DFT results

| Crystal | Symmetry | Method | Remark | Magnetic moment per atom [μB per atom] |
|---|---|---|---|---|
| Rh14B5 | Cm, No. 8 | DFT (r2SCAN) | - | 0.2 |
| KLa3GeS3 | R3m, No. 160 | r²SCAN+rVV10 | - | 0.0 |
| Au2O3 (gold sesquioxide) | Fdd2, No. 43 | r²SCAN+rVV10 | - | 0.0 |
| KBaSeF | P4/nmm | hybrid DFT (HSE06) | - | 0.0 |
| Co2AlB | Fm-3m, No. 225 | DFT (r2SCAN) | - | 0.0 |
| Gd2NiSnO6 | P21/c, No. 14 | DFT (r2SCAN) | - | 0.0 |
| LuTaN2 | R3m, No. 160 | DFT (r2SCAN) | - | 0.0 |
| K2HgCdP2 | Ibam | r²SCAN+rVV10 | - | 0.0 |
| CsCuF4 | I4/mcm, No. 140 | DFT (PBE) | - | 0.0 |
| AgBa2GaO4 | P4/mmm, No. 123 | r²SCAN+rVV10 | - | 0.0 |
| Ca2Mn2ScO7 | P1, No. 1 | r²SCAN+U | the magnetic order is undecided | 0.6 |
| KPt2AlO6 | P-31m, No. 162 | r²SCAN+rVV10 | - | 0.0 |